Calculated properties

Q: What does SevenNet-l3i5+D3(BJ) (machine-learned potential) give for orthorhombic Ti₃SrBa₂O₉ in Pmm2, #25 (uniaxial [001] strain of -3.6%) (remark: doubtful)?
A: The mean atomic volume is 12.5 A^3/atom.

Task: estimate the r2SCAN result for orthorhombic RuTiBa₂O₆ in Amm2, #38 (remark: doubtful).
Answer: highest spin magnetic moment among all atomic sites 1.402 μB

Q: What does PBE give for Ca2SbBr in P-6m2?
A: The mean atomic volume is 38.7 A^3/atom.

Q: What does PET-OMat-S (machine-learned potential) give for monoclinic HfSi₃O₈ in P2, #3 ((001)-plane biaxial strain: +1.5%, cell clamped out of plane)?
A: The elastic strain energy is 7.303 meV per atom and the mean in-plane stress (negative in compression) is 8.428 GPa.